When Pt3Au2 [P-3m1] is calculated with HSE06, the enthalpy of formation is 0.04 eV atom⁻¹.
We ran PET-MAD-S 1.6+D3(BJ) (machine-learned potential) on ordered In$_{0.875}$Al$_{0.125}$P [No. 216] (remark: without LO-TO splitting) and found that its ω$_{max}$(Γ) is 379 cm⁻¹.
We ran MACE-MPA-0 (machine-learned potential) on BaSr$_{2}$O$_{3}$ [No. 71] (remark: without LO-TO splitting) and found that its ω$_{max}$(Γ) is 327 cm⁻¹.
When Sc3Pd2Au [P4/mmm] is calculated with HSE03, the calculated E$_{gap}$ is 0.00 eV.
We ran TASK on ordered MgSe$_{0.2}$Te$_{0.8}$ [No. 119] ((001) biaxial strain, ε$_{∥}$ = -3%, ε$_{⊥}$ = 0) and found that its calculated min. direct gap is 4.187 eV.
When Ba$_{3}$Cd$_{3}$SbAs$_{2}$H$_{3}$ [No. 146] is calculated with HSEsol, the calculated min. direct gap is 1.788 eV, the hole effective mass m$_{h}$* harmonically averaged over directions is 0.344 mₑ, the Hill shear modulus is 29.90 GPa, the modulus of elasticity (Hill average) is 73.43 GPa, the stiffness matrix element C11 is 110.1 GPa and the stiffness matrix element C12 is 37.04 GPa.
We ran r2SCAN on RhAl [No. 123] and found that its ab-plane electron-phonon resistivity at 300 K is 4.150 uOhm cm, its 300 K lattice-scattering resistivity along c is 4.141 uOhm cm, its dimensionless electron–phonon coupling λ$_{el}$-ph is 0.115 and its electron mean free path λ (300 K) is 59.61 nm.
We ran HSE06 on HfNb2Mo [P4/mmm] (+4.5% shear strain between [001] and [100]) and found that its electronic density of states near the Fermi level (within about 0.2 eV) is 0.910 states/eV per atom, its mean Fermi velocity ⟨v$_{F}$⟩ is 4.873 10⁵ m/s, its strain energy is 2.803 meV/atom and its stress in shear is 1.588 GPa.
We ran mBEEF on Ba4HfSnO8 [Cmmm] and found that its average electron effective mass is 0.57 mₑ.
When Ta$_{5}$Pt [No. 65] is calculated with LDA, the electronic density of states near the Fermi level (within about 0.2 eV) is 0.759 states/eV per atom.
When TiNbRu2 [P4/mmm] (+3.6% shear strain between [100] and [001]) is calculated with revTPSS, the electronic density of states near the Fermi level (within about 0.2 eV) is 0.976 states/eV per atom, the mean Fermi velocity ⟨v$_{F}$⟩ is 3.293 10⁵ m/s, the strain energy is 6.249 meV/atom and the stress in shear is 3.583 GPa.
We ran sX-LDA on RuPb [Pm-3m] (remark: doubtful) and found that its electronic density of states near the Fermi level (within about 0.2 eV) is 0.163 states/eV per atom.
We ran r2SCAN on CsMgAuSe$_{2}$ [No. 67] and found that its maximum zone-centre vibrational frequency of the computational cell is 332.2 cm⁻¹.
When Sr3LaFe4C4 [I4mm] (on the lattice of Ca3LaFe4C4) is calculated with r2SCAN (remark: without LO-TO splitting), the ω$_{max}$(Γ) is 637 cm⁻¹.
When Sr2P2O7 [C2/m] (+1.12% shear strain between [001] and [010]) is calculated with r2SCAN (remark: without LO-TO splitting), the ω$_{max}$(Γ) is 1102 cm⁻¹.
We ran MACE-MPA-0 (machine-learned potential) on WNi$_{3}$Mg$_{2}$ [No. 123] and found that its cell volume per atom is 13.9 Å³ per atom.
When HfZrZnIn [P4mm] is calculated with mBEEF, the enthalpy of formation is -0.30 eV atom⁻¹.
We ran PBEsol on Y3ZrTi2N6 [C2/m] and found that its enthalpy of formation is -1.82 eV atom⁻¹.
We ran PBEsol on ordered In$_{2}$S$_{0.5}$Se$_{2.5}$ [No. 12] (remark: without LO-TO splitting) and found that its ω$_{max}$(Γ) is 215 cm⁻¹.
We ran HSE06+D3(BJ) on MgSnO$_{3}$ [No. 11] ((001) biaxial strain, ε = -1.5%) and found that its cell volume per atom is 13.1 Å³ per atom.
We ran SevenNet-l3i5 (machine-learned potential) on K$_{3}$Ta$_{2}$NbO$_{9}$ [No. 65] and found that its cell volume per atom is 13.2 Å³ per atom.
We ran r2SCAN+D3(BJ)-ATM on CsKAg$_{2}$ZrS$_{4}$ [No. 3] ((010) biaxial strain, ε = +2.4%) and found that its calculated E$_{gap}$ is 2.31 eV.
We ran r2SCAN on WCo$_{5}$ [No. 189] and found that its calculated E$_{gap}$ is 0.00 eV.
When WTaGeSi3 [Cm] is calculated with PET-OMAD-S (machine-learned potential), the K$_{0}$ is 187 GPa.
When Ba$_{2}$ZnWO$_{6}$ [No. 139] (in the Sr$_{2}$ZnWO$_{6}$ lattice) is calculated with r2SCAN, the mean nearest-neighbour distance is 2.095 Å and the mean distance between the barium site and the 12 closest atoms is 2.806 Å.
When BeCd3O4 [I-42m] is calculated with LDA, the cell volume per atom is 12.6 Å³ per atom.
We ran PBEsol on Hf$_{4}$CuGaC$_{2}$ [No. 187] and found that its lowest q = 0 optical phonon frequency ν$_{opt}$ (minus sign if imaginary) is 37.06 cm⁻¹.
We ran r2SCAN on LaInAl$_{2}$N$_{4}$ [No. 82] and found that its calculated min. direct gap is 1.542 eV.
We ran PET-MAD-S 1.6 (machine-learned potential) on ordered Mg$_{0.8}$Zn$_{0.2}$O [No. 166] and found that its lowest q = 0 optical phonon frequency ν$_{opt}$ (minus sign if imaginary) is 117.0 cm⁻¹, its mean κ$_{lat}$ (T = 300 K) is 13.41 W/m·K, its in-plane (⊥ c) lattice thermal conductivity at 300 K is 16.08 W/m·K, its c-axis component of the lattice thermal conductivity tensor at 300 K is 8.060 W/m·K and its orientation-averaged phonon thermal conductivity at 300 K for isotopically pure material is 14.12 W/m·K.
When HfV2WN4 [Pmm2] is calculated with PBEsol, the cell volume per atom is 9.6 Å³ per atom.
When Cs3VO2S2 [Imm2] is calculated with PBEsol, the enthalpy of formation is -1.71 eV atom⁻¹.
When ordered V$_{2}$Te$_{0.5}$Se$_{0.5}$ [No. 74] is calculated with r2SCAN+rVV10, the enthalpy of formation is -0.36 eV atom⁻¹.